Simulation summary

With rev-vdW-DF2, we obtain for bond scission in Al(C2H5)3* to give Al(C2H5)2* and C2H5* on Al-terminated RuAl(100) with a pre-existing F adlayer of 11.2 atoms per nm² (periodic surface cell of 1.07 square nanometres) (remark: the layer rearranges into a higher form than its reference, and a lower one may exist) an Al–C distance in the transition state, breaking bond of 3.17 Å, a rigid-slab imaginary frequency at the first-order saddle point, given as a positive number of 53 1/cm, a net atomic Bader charges summed over the adsorbate in the transition state of 0.28 e and a change in forward activation energy on including zero-point energy of -0.01 eV.
Calculations on the reaction Al(CH3)2Cl* → Al(CH3)Cl* + CH3* on Al-terminated θ-CuAl2(001) precovered with 1.1 iPr-amd per nm² (1.83 nm² cell, iPr-amd: N,N'-diisopropylacetamidinate) with rev-vdW-DF2 yield an Al–C distance in the transition state, breaking bond of 2.73 Å, a rigid-slab imaginary frequency at the first-order saddle point, given as a positive number of 90 1/cm, a net atomic Bader charges summed over the adsorbate in the transition state of -0.62 e and a change in forward activation energy on including zero-point energy of 0.01 eV.
Calculations on the reaction Al(CH3)3Cl* + NiCl* → Al(CH3)2Cl* + Ni(CH3)Cl* on Al-terminated NiAl(100) with rev-vdW-DF2 (remark: the saddle has no imaginary mode on a rigid slab; close to its periodic image, so may depend on the cell's size) yield an Al–C distance in the transition state, breaking bond of 3.61 Å, a d(C–Ni) at the transition state for the incipient bond of 3.19 Å, a net atomic Bader charges summed over the adsorbate in the transition state of -3.16 e and a change in forward activation energy on including zero-point energy of -0.04 eV.
Calculations on the reaction Al(CH2CHCH2)(N(CH3)2)2* → Al(N(CH3)2)2* + CH2CHCH2* on Al-terminated Ni2Al3(10-11) with rev-vdW-DF2 (remark: the barrier may be too low, as DFT didn't follow the whole path; the barrier may be far too high, as the path may not begin at the reactant's lowest pose) yield an Al–C distance in the transition state, breaking bond of 3.17 Å, a rigid-slab imaginary frequency at the first-order saddle point, given as a positive number of 42 1/cm, a net atomic Bader charges summed over the adsorbate in the transition state of -1.74 e and a change in forward activation energy on including zero-point energy of 0.00 eV.
With rev-vdW-DF2, we obtain for the dissociation of adsorbed Al(CH3)3 into adsorbed Al(CH3)2 and CH3 on the Al/Rh-terminated RhAl(110) surface bearing 11.9 F atoms per nm² (periodic surface cell of 1.01 square nanometres) (remark: the layer has a lower arrangement that the search missed; the saddle has no imaginary mode on a rigid slab; the surface itself rearranges; counts from the reactant's rearranged layer; may include a further rebuilding of the surface) an Al–C distance in the transition state, breaking bond of 3.02 Å, a net atomic Bader charges summed over the adsorbate in the transition state of 1.08 e and a change in forward activation energy on including zero-point energy of -0.01 eV.